Within DFT-PBEsol, Ta4PtNi (space group P4/mcc) is found to have an incompressibility of 242 GPa.
TaNb3Ni4Pt4 (space group Pmm2, no. 25) was studied in SevenNet-l3i5 (machine-learned potential), where its incompressibility equals 171 GPa.
Ti2Pd5 (space group C2/c) was studied in SevenNet-0 (machine-learned potential), where its incompressibility equals 159 GPa.
Within DFT-PBEsol, Sc3GeS2 (space group Immm) is found to have an incompressibility of 97 GPa.